Simulation summary

intermetallic Er3Tl (Pnma), (110) facet by DFT (r2SCAN) => E_surf 1.03 J m-2
Ni6GaSi (P4/mmm) by DFT (r2SCAN) => modulus of rigidity (G) 109 GPa, elastic modulus 280 GPa
AlZnPS (R3m) by HSEsol => static dielectric constant 9.0
BaSi6ON8 (Imm2) by Meep, on r2SCAN with the gap of HSE06 => ER of the wire-grid polarizer (WGP) at 193 nm 10.2 dB, wire-grid transmission for the passed polarisation at 193 nm 48 %
ZnGa4As4S (R3m) by DFT (r2SCAN) => ΔEf -0.54 eV atom⁻¹
ordered AgInTe0.5S1.5 (C2), (101) facet by r2SCAN+rVV10 => E_surf 0.52 J m-2
Dy3CrO6 (dysprosium chromium oxide) (R-3) by r2SCAN+U => modulus of rigidity (G) 67 GPa, elastic modulus 177 GPa
intermetallic Ti2Pt (I4/mmm), (001) facet by DFT (r2SCAN) => E_vac − EF 4.48 eV
Ti2V3C4 (titanium vanadium carbide) (C2/m) by DFT (r2SCAN) => ΔEf -0.78 eV atom⁻¹
ordered PbZr0.2Ti0.8O3 (Cmm2) by DD-RSH-CAM with spin-orbit coupling => calculated energy gap 3.72 eV
CaPd4Te2 (calcium palladium telluride) (P42/mnm) by DFT (r2SCAN) => modulus of rigidity (G) 32 GPa, elastic modulus 87 GPa
Sr4ZrN4 (strontium zirconium nitride) (P-1) by hybrid DFT (HSE06) => calculated smallest direct gap 1.88 eV
Y3Se2S2 (C2/m) by DFT (r2SCAN) => ΔEf -2.29 eV atom⁻¹
rock salt ThN (Fm-3m) by the Boltzmann equation for a metal (r2SCAN, scaled by Ziman's formula, with PBEsol's spin-orbit correction) => r2SCAN Ziman electron-phonon resistivity at 77 K, SOC-corrected where applicable 2.69 μΩ cm
OsSbTe (P21/c) by strained cells' levels (r2SCAN, without spin-orbit coupling) => conduction-band deformation potential 3.1 eV
LiSrYS3 (C2/m) by DFT (r2SCAN) => total magnetic moment per atom 0.00 μB/atom